Computed values

CdPb3Ta4O14 [R-3m]
functional: HSE06 hybrid DFT
alloy formation enthalpy from the Fd-3m parent compounds Pb2Ta2O7 and Cd2Ta2O7: -27.90 meV atom⁻¹

orthorhombic CdO7PbTa2 [Imma]
functional: vdW-DF2
remark: doubtful: it includes the strain energy of another functional's geometry
alloy formation enthalpy from the Fd-3m parent compounds Pb2Ta2O7 and Cd2Ta2O7: -31.08 meV atom⁻¹